{"formula": "an NbOI2-type monolayer of NbOClI (Cl above, I below)", "case": "relaxed from a polar start", "xc": "DFT (r2SCAN)", "remark": "the same calculation in r2SCAN+rVV10 missed its lab check", "polar displacement of the metals along the metal-oxygen chain axis [Å]": 0.129}